revPBE predicts that triclinic SnNa4O4 (P-1) (remark: doubtful: it includes the strain energy of another functional's geometry) has a ΔHf of -1.4 eV per atom.
LDA predicts that orthorhombic CuO (Cmce) (remark: doubtful: it includes the strain energy of another functional's geometry) has a ΔHf of -0.6 eV per atom. When CuO (C2/c) is measured, the formation enthalpy is -162 kJ/mol (single crystal, 298.15 K).
PET-OMAD-S (machine-learned potential) predicts that cubic GaIrLi2 (F-43m) has a ΔHf of -0.4 eV per atom.
PBE+U gives hexagonal Mn2Te3O9 (P63/m) a ΔHf of -1.6 eV per atom.
PET-MAD-S 1.6 (machine-learned potential) gives trigonal TiTa2C3 (P-3m1) a ΔHf of -0.9 eV per atom.
GGA-PBE gives trigonal AlGa2As3 (P3m1) a ΔHf of -0.4 eV per atom.
AM05 gives PbCu2S2 (I4/mmm) a ΔHf of -0.2 eV per atom.
rev-vdW-DF2 predicts that orthorhombic SnIn (Cmme) has a ΔHf of 0.0 eV per atom.
GGA-PBE predicts that tetragonal Mg6S3Se2Te (P4/mmm) has a ΔHf of -1.2 eV per atom.
GGA-PBEsol gives BaSr2Zn3O6 (C2) (remark: doubtful: it includes the strain energy of another functional's geometry) a ΔHf of -2.1 eV per atom.
PBE+U gives rhombohedral Co3BiZn2O8 (R-3m) a ΔHf of -1.5 eV per atom.
SevenNet-0 (machine-learned potential) predicts that rhombohedral Al2O3 (R-3) has a ΔHf of -3.0 eV per atom. In the lab, Al2O3 (rhombohedral, R-3c) shows a formation enthalpy of -1675.7 kJ/mol (298 K).